DFT results

Q: What does AM05 give for a substitutional Al impurity at the Mg site (AlMg) in D019 Mg3Y (space group P63/mmc) (substitution level 1/18)?
A: The density of states within about 0.4 eV of the Fermi level is 0.727 states/eV per atom.